Simulation summary

Within DFT (r2SCAN), CrGa2Pt4 (P2/m, monoclinic) is found to have a net moment of 0.0 μB/atom. B2O6SiSr (R-3, rhombohedral) was studied in r2SCAN+rVV10, where its net moment equals 0.0 μB/atom. Within r2SCAN+rVV10, Ba8Ga3 (C2/m) is found to have a net moment of 0.1 μB/atom. FeGa4 (Im-3m, cubic) was studied in DFT (r2SCAN), where its net moment equals 0.4 μB/atom. NbRbSe2 (R3m, rhombohedral) was studied in r2SCAN+rVV10, where its net moment equals 0.0 μB/atom. HfNi2Si2 (I4/mmm, tetragonal) was studied in DFT (r2SCAN), where its net moment equals 0.0 μB/atom. CH (P-3m1, trigonal) was studied in r2SCAN+rVV10, where its net moment equals 0.0 μB/atom. SrY5ZnS5 (P4/nmm) was studied in DFT (r2SCAN), where its net moment equals 0.0 μB/atom. LiCa2YSeS3 (Pnma) was studied in DFT (r2SCAN), where its net moment equals 0.0 μB/atom. Ag24Pd11Sb (Cm, monoclinic) was studied in DFT (r2SCAN), where its net moment equals 0.0 μB/atom. Within DFT (r2SCAN), Cd2Li3NbO6 (Fddd, orthorhombic) is found to have a net moment of 0.0 μB/atom. Within DFT (r2SCAN), Be3N4Te (I-42m, tetragonal) is found to have a net moment of 0.0 μB/atom. As2BeGe (P41212, tetragonal) was studied in DFT (r2SCAN), where its net moment equals 0.0 μB/atom. Within r2SCAN+rVV10, Bi2SiO4 (Ccce) is found to have a net moment of 0.0 μB/atom. Pb16Zr3Ti12TeO48 (I4mm) was studied in r2SCANh, where its net moment equals 0.0 μB/atom. Within r2SCAN+rVV10, Al3AsSe3 (Cmc21, orthorhombic) is found to have a net moment of 0.0 μB/atom. Cs3Li3RbTe3 (P4/nmm, tetragonal) was studied in r2SCAN+rVV10, where its net moment equals 0.0 μB/atom. Pb2MoO5 (Cc) was studied in HSE06+D3, where its net moment equals 0.0 μB/atom. Within DFT (r2SCAN), BaFe2N4Sr2 (P-1, triclinic) is found to have a net moment of 0.0 μB/atom. Within r2SCAN+rVV10, HfTe (P4/nmm, tetragonal) is found to have a net moment of 0.0 μB/atom. Within DFT (r2SCAN), Al15Mg4N35Si13 (P3m1, trigonal) is found to have a net moment of 0.0 μB/atom. AgP2Rb5 (Immm, orthorhombic) was studied in DFT (r2SCAN), where its net moment equals 0.0 μB/atom. Pd3Te (Cmcm) was studied in DFT (r2SCAN), where its net moment equals 0.0 μB/atom. Within DFT (r2SCAN), Bi2CaO4 (C2/c, monoclinic) is found to have a net moment of 0.0 μB/atom.